{"compound": "compacted SiO₂ glass", "system": "one Kr atom, at one cell's bottleneck, in a ring of 8 Si and 8 O atoms, centred 1.84 Å from the nearest atom of the undisturbed glass, closest contact Kr to O 2.57 Å, at the transition state", "method": "r2SCAN+rVV10", "remark": "the glass is a bond-switching model", "maximum guest harmonic frequency in the frozen-host approximation [cm-1]": 200, "2nd highest harmonic vibrational wavenumber of the guest in the rigid glass [cm-1]": 130}
{"compound": "amorphous Al2SiO5", "system": "one N2 molecule, at one cell's lowest site, centred 2.39 Å from the nearest atom of the undisturbed glass, closest contact N to Al 2.24 Å, at rest", "method": "r2SCAN+rVV10", "remark": "a learned potential made the glass; bonds of the glass change", "maximum guest harmonic frequency in the frozen-host approximation [cm-1]": 2480, "2nd highest harmonic vibrational wavenumber of the guest in the rigid glass [cm-1]": 290, "harmonic wavenumber ν̃ of the 3rd highest guest mode in a rigid glass matrix [cm-1]": 270, "4th highest harmonic vibrational wavenumber of the guest in the rigid glass [cm-1]": 190, "5th highest harmonic vibrational wavenumber of the guest in the rigid glass [cm-1]": 190, "6th highest harmonic vibrational wavenumber of the guest in the rigid glass [cm-1]": 130}
{"compound": "organosilicate glass (SiCOH) with two methyl groups to three Si (modelled as Si27C18O45H54)", "system": "one CO2 molecule, at one cell's bottleneck, centred 1.99 Å from the nearest atom of the undisturbed glass, closest contact O to H 2.29 Å, at the transition state", "method": "r2SCAN+rVV10", "remark": "the glass is a bond-switching model; one of the path's saddles is unconfirmed, so the barrier may be too low; a lower path may be missing", "7th highest harmonic vibrational wavenumber of the guest in the rigid glass [cm-1]": 100, "8th highest harmonic vibrational wavenumber of the guest in the rigid glass [cm-1]": 60}
{"compound": "hydrogenated amorphous silicon carbonitride (SiCN:H) with 21% H (modelled as Si46N32C26H28)", "system": "one Xe atom, at one cell's bottleneck, in a ring of 6 Si, 3 C and 3 N atoms, centred 1 Å from the nearest atom of the undisturbed glass, closest contact Xe to H 2.07 Å, at the transition state", "method": "r2SCAN+rVV10", "remark": "the glass is a bond-switching model", "maximum guest harmonic frequency in the frozen-host approximation [cm-1]": 210, "2nd highest harmonic vibrational wavenumber of the guest in the rigid glass [cm-1]": 170}
{"compound": "hydrogenated amorphous silicon carbonitride (SiCN:H) with 39% H (modelled as Si36N22C28H54)", "system": "one HCl molecule, at one cell's lowest site, centred 2.7 Å from the nearest atom of the undisturbed glass, closest contact H to N 1.66 Å, at rest", "method": "r2SCAN+rVV10", "remark": "the glass is a bond-switching model; for the intact gas, which may also react with the glass", "maximum guest harmonic frequency in the frozen-host approximation [cm-1]": 1760, "2nd highest harmonic vibrational wavenumber of the guest in the rigid glass [cm-1]": 840, "harmonic wavenumber ν̃ of the 3rd highest guest mode in a rigid glass matrix [cm-1]": 830, "4th highest harmonic vibrational wavenumber of the guest in the rigid glass [cm-1]": 140, "5th highest harmonic vibrational wavenumber of the guest in the rigid glass [cm-1]": 100, "6th highest harmonic vibrational wavenumber of the guest in the rigid glass [cm-1]": 80}
{"compound": "non-crystalline Si₄O₅N₂", "system": "one He atom, at one cell's lowest site, centred 2.92 Å from the nearest atom of the undisturbed glass, closest contact He to O 2.93 Å, at rest", "method": "r2SCAN+rVV10", "remark": "a learned potential made the glass", "maximum guest harmonic frequency in the frozen-host approximation [cm-1]": 110}
{"compound": "amorphous silicon oxycarbide with 9% C and no H (modelled as Si42C10O64)", "system": "one triplet O2 molecule, at one cell's lowest site, centred 3.08 Å from the nearest atom of the undisturbed glass, closest contact O to O 3.02 Å, at rest", "method": "r2SCAN+rVV10", "remark": "the glass is a bond-switching model; the search can miss sites where the gas takes an electron or reacts", "maximum guest harmonic frequency in the frozen-host approximation [cm-1]": 1640, "2nd highest harmonic vibrational wavenumber of the guest in the rigid glass [cm-1]": 90, "harmonic wavenumber ν̃ of the 3rd highest guest mode in a rigid glass matrix [cm-1]": 70, "4th highest harmonic vibrational wavenumber of the guest in the rigid glass [cm-1]": 50, "5th highest harmonic vibrational wavenumber of the guest in the rigid glass [cm-1]": 40}
{"compound": "carbon-doped oxide (SiCOH) with one CH3 for every three Si (amorphous Si₃₀C₁₀O₅₅H₃₀ model)", "system": "one NO molecule, at one cell's lowest site, centred 2.2 Å from the nearest atom of the undisturbed glass, closest contact O to H 2.57 Å, at rest", "method": "r2SCAN+rVV10", "remark": "the glass is a bond-switching model; the search can miss sites where the gas takes an electron or reacts; a lower site may be missing", "maximum guest harmonic frequency in the frozen-host approximation [cm-1]": 1970, "2nd highest harmonic vibrational wavenumber of the guest in the rigid glass [cm-1]": 150, "harmonic wavenumber ν̃ of the 3rd highest guest mode in a rigid glass matrix [cm-1]": 130, "4th highest harmonic vibrational wavenumber of the guest in the rigid glass [cm-1]": 100, "5th highest harmonic vibrational wavenumber of the guest in the rigid glass [cm-1]": 100, "6th highest harmonic vibrational wavenumber of the guest in the rigid glass [cm-1]": 50}
{"compound": "bridged organosilica glass (SiCOH) with 25% CH₂ and 75% O bridges (simulated as Si₃₂C₁₆O₄₈H₃₂)", "system": "one NH3 molecule, at one cell's lowest site, centred 2.08 Å from the nearest atom of the undisturbed glass, closest contact H to H 2.28 Å, at rest", "method": "r2SCAN+rVV10", "remark": "the glass is a bond-switching model", "7th highest harmonic vibrational wavenumber of the guest in the rigid glass [cm-1]": 290, "8th highest harmonic vibrational wavenumber of the guest in the rigid glass [cm-1]": 190, "9th highest harmonic vibrational wavenumber of the guest in the rigid glass [cm-1]": 170, "10th highest harmonic vibrational wavenumber of the guest in the rigid glass [cm-1]": 140, "11th highest harmonic vibrational wavenumber of the guest in the rigid glass [cm-1]": 80, "12th highest harmonic vibrational wavenumber of the guest in the rigid glass [cm-1]": 70}
{"compound": "non-crystalline Ta₂O₅", "system": "one H2O molecule, at one cell's lowest site, centred 2.08 Å from the nearest atom of the undisturbed glass, closest contact H to O 1.52 Å, at rest", "method": "r2SCAN+rVV10", "remark": "a learned potential made the glass; for the intact gas, which may also react with the glass", "maximum guest harmonic frequency in the frozen-host approximation [cm-1]": 3270, "2nd highest harmonic vibrational wavenumber of the guest in the rigid glass [cm-1]": 2630, "harmonic wavenumber ν̃ of the 3rd highest guest mode in a rigid glass matrix [cm-1]": 1570, "4th highest harmonic vibrational wavenumber of the guest in the rigid glass [cm-1]": 980, "5th highest harmonic vibrational wavenumber of the guest in the rigid glass [cm-1]": 820, "6th highest harmonic vibrational wavenumber of the guest in the rigid glass [cm-1]": 570}
{"compound": "non-crystalline Si₂N₂O", "system": "one H2O molecule, at one cell's lowest site, centred 2.35 Å from the nearest atom of the undisturbed glass, closest contact H to O 1.79 Å, at rest", "method": "r2SCAN+rVV10", "remark": "a learned potential made the glass; for the intact gas, which may also react with the glass", "maximum guest harmonic frequency in the frozen-host approximation [cm-1]": 3580, "2nd highest harmonic vibrational wavenumber of the guest in the rigid glass [cm-1]": 3350, "harmonic wavenumber ν̃ of the 3rd highest guest mode in a rigid glass matrix [cm-1]": 1540, "4th highest harmonic vibrational wavenumber of the guest in the rigid glass [cm-1]": 890, "5th highest harmonic vibrational wavenumber of the guest in the rigid glass [cm-1]": 730, "6th highest harmonic vibrational wavenumber of the guest in the rigid glass [cm-1]": 490}
{"compound": "non-crystalline GeS₂", "system": "one Ar atom, at one cell's lowest site, centred 3.35 Å from the nearest atom of the undisturbed glass, closest contact Ar to S 3.40 Å, at rest", "method": "r2SCAN+rVV10", "remark": "a learned potential made the glass", "maximum guest harmonic frequency in the frozen-host approximation [cm-1]": 90, "2nd highest harmonic vibrational wavenumber of the guest in the rigid glass [cm-1]": 60, "harmonic wavenumber ν̃ of the 3rd highest guest mode in a rigid glass matrix [cm-1]": 40}
{"compound": "amorphous SiOCN with 11% H (modelled as Si40O40N18C10H14)", "system": "one He atom, at one cell's lowest site, centred 2.91 Å from the nearest atom of the undisturbed glass, closest contact He to H 2.92 Å, at rest", "method": "r2SCAN+rVV10", "remark": "the glass is a bond-switching model", "maximum guest harmonic frequency in the frozen-host approximation [cm-1]": 70, "2nd highest harmonic vibrational wavenumber of the guest in the rigid glass [cm-1]": 70}
{"compound": "amorphous TiO2", "system": "one H2O molecule, at one cell's lowest site, centred 2.39 Å from the nearest atom of the undisturbed glass, closest contact H to O 1.56 Å, at rest", "method": "r2SCAN+rVV10", "remark": "a learned potential made the glass; for the intact gas, which may also react with the glass", "7th highest harmonic vibrational wavenumber of the guest in the rigid glass [cm-1]": 360, "8th highest harmonic vibrational wavenumber of the guest in the rigid glass [cm-1]": 300, "9th highest harmonic vibrational wavenumber of the guest in the rigid glass [cm-1]": 230}
{"compound": "amorphous SiC:H dielectric whose H atomic fraction is 42% (represented by Si₄₀C₄₄H₆₀)", "system": "one Ar atom, at one cell's bottleneck, centred 0.98 Å from the nearest atom of the undisturbed glass, closest contact Ar to H 2.23 Å, at the transition state", "method": "r2SCAN+rVV10", "remark": "the glass is a bond-switching model; the top is approximate, as no saddle converged", "maximum guest harmonic frequency in the frozen-host approximation [cm-1]": 260, "2nd highest harmonic vibrational wavenumber of the guest in the rigid glass [cm-1]": 220}
{"compound": "methyl-terminated OSG (SiCOH) with Me/Si = 1.0 (Si₂₂C₂₂O₃₃H₆₆ cell)", "system": "one Ar atom, at one cell's lowest site, centred 2.66 Å from the nearest atom of the undisturbed glass, closest contact Ar to H 2.77 Å, at rest", "method": "r2SCAN+rVV10", "remark": "the glass is a bond-switching model", "maximum guest harmonic frequency in the frozen-host approximation [cm-1]": 80, "2nd highest harmonic vibrational wavenumber of the guest in the rigid glass [cm-1]": 60, "harmonic wavenumber ν̃ of the 3rd highest guest mode in a rigid glass matrix [cm-1]": 50}
{"compound": "a-SiO_x with x = 1.75 (simulation cell: Si₄₀O₇₀)", "system": "one H2O molecule, at one cell's bottleneck, in a ring of 11 Si and 9 O atoms, centred 2.03 Å from the nearest atom of the undisturbed glass, closest contact H to O 1.68 Å, at the transition state", "method": "r2SCAN+rVV10", "remark": "the glass is a bond-switching model", "7th highest harmonic vibrational wavenumber of the guest in the rigid glass [cm-1]": 260, "8th highest harmonic vibrational wavenumber of the guest in the rigid glass [cm-1]": 190}
{"compound": "a-C:H with 36 at.% H (modeled as C₉₆H₅₄)", "system": "one NH3 molecule, at one cell's lowest site, centred 2.67 Å from the nearest atom of the undisturbed glass, closest contact H to H 2.36 Å, at rest", "method": "r2SCAN+rVV10", "remark": "the glass is a bond-switching model; for the intact gas, which may also react with the glass", "7th highest harmonic vibrational wavenumber of the guest in the rigid glass [cm-1]": 240, "8th highest harmonic vibrational wavenumber of the guest in the rigid glass [cm-1]": 220, "9th highest harmonic vibrational wavenumber of the guest in the rigid glass [cm-1]": 170, "10th highest harmonic vibrational wavenumber of the guest in the rigid glass [cm-1]": 110, "11th highest harmonic vibrational wavenumber of the guest in the rigid glass [cm-1]": 80, "12th highest harmonic vibrational wavenumber of the guest in the rigid glass [cm-1]": 60}
{"compound": "non-crystalline HfSiO₄", "system": "one H2 molecule, at one cell's bottleneck, in a ring of 3 Hf, 2 Si and 5 O atoms, centred 2.06 Å from the nearest atom of the undisturbed glass, closest contact H to O 2.22 Å, at the transition state", "method": "r2SCAN+rVV10", "remark": "a learned potential made the glass; the top is approximate, as no saddle converged", "maximum guest harmonic frequency in the frozen-host approximation [cm-1]": 4380, "2nd highest harmonic vibrational wavenumber of the guest in the rigid glass [cm-1]": 760, "harmonic wavenumber ν̃ of the 3rd highest guest mode in a rigid glass matrix [cm-1]": 620, "4th highest harmonic vibrational wavenumber of the guest in the rigid glass [cm-1]": 520, "5th highest harmonic vibrational wavenumber of the guest in the rigid glass [cm-1]": 400}
{"compound": "FSG (SiOF) with 7 at.% F (modeled as Si₃₆F₈O₆₈)", "system": "one triplet O2 molecule, at one cell's bottleneck, in a ring of 11 Si and 11 O atoms, centred 2.22 Å from the nearest atom of the undisturbed glass, closest contact O to O 2.60 Å, at the transition state", "method": "r2SCAN+rVV10", "remark": "the glass is a bond-switching model; the search can miss sites where the gas takes an electron or reacts", "maximum guest harmonic frequency in the frozen-host approximation [cm-1]": 1630, "2nd highest harmonic vibrational wavenumber of the guest in the rigid glass [cm-1]": 240, "harmonic wavenumber ν̃ of the 3rd highest guest mode in a rigid glass matrix [cm-1]": 210, "4th highest harmonic vibrational wavenumber of the guest in the rigid glass [cm-1]": 130, "5th highest harmonic vibrational wavenumber of the guest in the rigid glass [cm-1]": 100}
{"compound": "non-crystalline SiBCN with 8 atom % H (represented by Si₂₈B₂₄N₅₄C₈H₁₀)", "system": "one triplet O2 molecule, at one cell's bottleneck, centred 0.59 Å from the nearest atom of the undisturbed glass, closest contact O to Si 1.92 Å, at the transition state", "method": "r2SCAN+rVV10", "remark": "the glass is a bond-switching model; bonds of the glass change; the search can miss sites where the gas takes an electron or reacts; for the intact gas, which may also react with the glass; the gas reacts beyond the saddle; counted from a lower form of the glass; the gas is partly an ion, which semilocal DFT favours; some of the gas's spin passes to the glass; another electronic state may be lower", "maximum guest harmonic frequency in the frozen-host approximation [cm-1]": 950, "2nd highest harmonic vibrational wavenumber of the guest in the rigid glass [cm-1]": 440, "harmonic wavenumber ν̃ of the 3rd highest guest mode in a rigid glass matrix [cm-1]": 380, "4th highest harmonic vibrational wavenumber of the guest in the rigid glass [cm-1]": 350, "5th highest harmonic vibrational wavenumber of the guest in the rigid glass [cm-1]": 310}
{"compound": "amorphous SiN:H network in which H makes up 20% of the atoms (Si₄₄N₆₂H₂₆ cell)", "system": "one CH4 molecule, at one cell's lowest site, centred 2.1 Å from the nearest atom of the undisturbed glass, closest contact H to H 1.76 Å, at rest", "method": "r2SCAN+rVV10", "remark": "the glass is a bond-switching model", "13th highest harmonic vibrational wavenumber of the guest in the rigid glass [cm-1]": 240, "14th highest harmonic vibrational wavenumber of the guest in the rigid glass [cm-1]": 190, "15th highest harmonic vibrational wavenumber of the guest in the rigid glass [cm-1]": 140}
{"compound": "amorphous phosphosilicate with a 1:8 phosphorus-to-silicon atom ratio (represented by Si₃₂P₄O₇₄)", "system": "one CH4 molecule, at one cell's lowest site, centred 2.99 Å from the nearest atom of the undisturbed glass, closest contact H to O 2.53 Å, at rest", "method": "r2SCAN+rVV10", "remark": "the glass is a bond-switching model", "maximum guest harmonic frequency in the frozen-host approximation [cm-1]": 3150, "2nd highest harmonic vibrational wavenumber of the guest in the rigid glass [cm-1]": 3140, "harmonic wavenumber ν̃ of the 3rd highest guest mode in a rigid glass matrix [cm-1]": 3120, "4th highest harmonic vibrational wavenumber of the guest in the rigid glass [cm-1]": 3010, "5th highest harmonic vibrational wavenumber of the guest in the rigid glass [cm-1]": 1560, "6th highest harmonic vibrational wavenumber of the guest in the rigid glass [cm-1]": 1550}
{"compound": "non-crystalline Al₂O₃", "system": "one Kr atom, at one cell's bottleneck, in a ring of 6 Al and 6 O atoms, centred 1.17 Å from the nearest atom of the undisturbed glass, closest contact Kr to Al 2.39 Å, at the transition state", "method": "r2SCAN+rVV10", "remark": "a learned potential made the glass; bonds of the glass change; a lower path may be missing", "maximum guest harmonic frequency in the frozen-host approximation [cm-1]": 270, "2nd highest harmonic vibrational wavenumber of the guest in the rigid glass [cm-1]": 160}